First-principles data

Calculations on a S interstitial (S_i) in zeta-Nb2O5 with the study of a defect (r²SCAN, against HSE06's band edges) yield an energy of formation of the defect with the Fermi energy at the gap centre, in the growth limit that favours it of -0.29 eV and an energy to form the interstitial from its elemental reservoir at a mid-gap Fermi level of -0.29 eV.
Calculations on monoclinic BaPd2SnSb (012) [P21/m] with DFT-r2SCAN yield an electron work function of 3.96 eV.
With DFT-r2SCAN, we obtain for triclinic K8Ag8Bi7GaCl40 (112) [P-1] a surface energy of 0.12 J/m².
With r²SCAN+rVV10, we obtain for triclinic Hg3Cd8OsTe12 (011) [P1] a surface energy of 0.40 J/m².